First-principles data

palladium nickel boride (PdNiB) (Pmn2_1) by r2SCAN → density of electronic states g(E) within roughly 0.2 eV on either side of the Fermi level 0.318 states/eV per atom
Ge2InSbTe5 (P3m1), +1% uniaxial strain along [11-20], other dimensions held by rev-vdW-DF2 → average nearest-neighbour interatomic distance 2.933 Å, minimum distance from In to its nearest neighbors 2.932 Å, largest In–ligand distance in the first coordination shell 3.152 Å
Re-Fe-Co-Ni compound ReFeCoNi (Pmmm) by WC (remark: not the ground state) → calculated bandgap 0.0 eV
AgAu2Sb2 (I4/mmm) by r2SCAN+SOC → density of electronic states g(E) within roughly 0.2 eV on either side of the Fermi level 0.457 states/eV per atom
WMo3Se3Te5 (P3m1), shear strain of +1.12% between the [1-100] and [0001] directions by rev-vdW-DF2 (remark: doubtful) → mh* (harmonic average over directions) 2.602 mₑ
lithium indium oxide (P6_3/mmc) by TPSS (remark: doubtful: it includes the strain energy of another functional's geometry) → E_form -1.7 eV/atom
ordered CdSe0.5Te0.5 (R3m), ε_biax = +2.4% in the (0001) plane by HSEsol → calculated bandgap 0.9 eV
lead silicide (PbSi5) (C2/m) by PBEsol → density ρ 4.236 g/cm^3, average nearest-neighbour interatomic distance 2.392 Å, unit-cell parameter a 17.56 Å, unit-cell parameter b 3.986 Å, unit-cell parameter c 7.995 Å, angle between the a and c axes of the conventional cell 103.1 deg
MnSbS3 (R-3), ε_biax = -2.4% in the (0001) plane by r2SCAN+rVV10 → calculated Eg (direct) 0.961 eV
CeC3O6H3 (R3m), ε_biax = -1% in the (0001) plane by PBEsol → electron spin polarization in an energy window around EF 91.13 %, maximum local spin moment 0.951 μ_B, strain energy per atom 1.202 meV per atom, average in-plane stress (σxx + σyy)/2 (tensile > 0) -1.482 GPa
Fe-Co compound Fe3Co (R-3m), -0.5% strain applied along the [11-20] axis by PBE (remark: doubtful) → net spin moment 1.4 μ_B/atom; vs experimental value: unstrained Fe3Co (phase not stated): saturation moment per atom 2.5 μB (approximate peak value of Fe-Co alloys near this composition)
In3Te2S (I4/mmm), at 3 GPa by r2SCAN → volumetric strain -5.306 %